Calculated properties

Q: What does optB88-vdW on rev-vdW-DF2 geometries give for an ordered monolayer of the carboxylic acid C3H6O2 (R-COOH → RCOO* + ½ H2, R = ethyl) on clean copper (111) surface (packing density 4.55 molecules/nm², 1 per supercell) (remark: not checked against measurements)?
A: The reaction energy per molecule (from the uncoated surface and the gas, negative if favourable) is -0.93 eV.

Task: estimate the r2SCAN+rVV10 on rev-vdW-DF2 geometries result for an ordered monolayer of the phosphonic acid C18H39O3P (R-PO(OH)2 → RPO3* + H2, R = octadecyl) on clean molybdenum (110) surface (packing density 4.09 molecules/nm², 2 per supercell) (remark: not checked against measurements).
Answer: reaction energy per molecule (from the uncoated surface and the gas, negative if favourable) -4.89 eV and work function of the uncoated surface 4.77 eV

Q: What does r2SCAN+rVV10 on rev-vdW-DF2 geometries give for an ordered monolayer of the amine C8H19N (R-NH2 → RNH2*, R = octyl) on bare (100)-oriented TiN surface (packing density 4.48 molecules/nm², 2 per supercell) (remark: not checked against measurements)?
A: The reaction energy per molecule (from the uncoated surface and the gas, negative if favourable) is -1.50 eV and the work function of the uncoated surface is 2.78 eV.

Task: estimate the optB88-vdW on rev-vdW-DF2 geometries result for an ordered monolayer of the aminosilane C12H29NSi (O-H* + R-SiMe2(NMe2) → O-SiMe2R* + HNMe2, R = octyl) on α-Al₂O₃(0001) (hydroxylated, 15.3 μ-OH/nm²) (packing density 3.41 molecules/nm², 2 per supercell) (remark: not checked against measurements).
Answer: reaction energy per molecule (from the uncoated surface and the gas, negative if favourable) -0.22 eV

Q: What does rev-vdW-DF2 give for an ordered monolayer of the thiol C11H24S (R-SH → RS* + ½ H2, R = undecyl) on clean tungsten (110) surface (packing density 4.04 molecules/nm², 2 per supercell) (remark: not checked against measurements)?
A: The reaction energy per molecule (from the uncoated surface and the gas, negative if favourable) is -3.21 eV, the reaction energy per area (from the uncoated surface and the gas, negative if favourable) is -13.0 eV/nm² and the work function of the uncoated surface is 5.07 eV.